DFT results

an M-phase (P21/c) HfO₂ (111) film with 5 layers of metal ions and vacuum on both sides (O → 2 Cl substitution, 1 per 49 Å² on each side) was studied in r2SCAN+rVV10 (remark: the same calculation in HSE06 missed its lab check; the k-mesh can miss a band edge), where its ionisation energy (from the bulk band edge, mean of both faces) equals 8.36 eV. a free-standing (010) film of 6 cation layers cut from monoclinic (P21/c) Hf0.5Zr0.5O2 (Hf and Zr in alternate planes, with 1 × (O replaced by 2 Cl) on each face per 27 Å² cell) was studied in HSE06 on r2SCAN+rVV10 geometries (remark: this method missed its lab check; the k-mesh can miss a band edge), where its ionisation energy (from the bulk band edge, face with the higher vacuum level) equals 9.31 eV and its ionisation energy (from the bulk band edge, face with the lower vacuum level) equals 8.84 eV. Within r2SCAN+rVV10, an isolated TiO₂(001) slab of 10 cation layers cleaved from bulk anatase (I41/amd) (bare surfaces) (remark: the same calculation in HSE06 missed its lab check; the k-mesh can miss a band edge) is found to have an ionisation energy (from the bulk band edge, mean of both faces) of 7.22 eV. Within one-shot HSE06 on r2SCAN+rVV10 orbitals and geometries, an unsupported (112̄0) slab of corundum-type α-Al₂O₃ (space group R3̄c) containing 6 cation layers (Miller indices referred to a 4.8 × 4.8 × 13.0 Å cell, 4 HF adsorbed per 36 Å² surface cell on each side) (remark: this method missed its lab check; some molecules are loosely bound and turn easily; sensitive to the arrangement of H; the k-mesh can miss a band edge) is found to have an ionisation energy (from the bulk band edge, mean of both faces) of 8.86 eV. Within r2SCAN+rVV10, a slab model of the orthorhombic Pca21 ZrO₂ (101) surface (free-standing, 12 cation layers) (polar axis along c, 1×2 supercell, 1 O²⁻ transferred from the negative to the positive surface per 74 Å²) (remark: not checked against measurements; the k-mesh can miss a band edge) is found to have an ionisation energy (polarization's positive face) of 6.65 eV, an ionisation energy (polarization's negative face) of 6.06 eV, an electron affinity (polarization's positive face) of 2.90 eV, an electron affinity (polarization's negative face) of 2.31 eV and a calculated band gap (counting any surface states) of 3.75 eV. a free-standing (10-10) film of 6 cation layers cut from wurtzite (P63mc) GaN (2×1 cell, with 2 HF taken up on each face per 33 Å² cell) was studied in r2SCAN+rVV10 (remark: not checked against measurements; sensitive to the arrangement of H; the k-mesh can miss a band edge), where its ionisation energy (mean of both faces) equals 8.04 eV, its electron affinity (mean of both faces) equals 5.41 eV and its calculated band gap (counting any surface states) equals 2.63 eV. Within HSE06 on r2SCAN+rVV10 geometries, free-standing GeO₂ in the rutile structure (P42/mnm, (110) slab, thickness = 2 cation layers) (bare surfaces) (remark: this method missed its lab check; the k-mesh can miss a band edge) is found to have an ionisation energy (from the bulk band edge, mean of both faces) of 9.18 eV.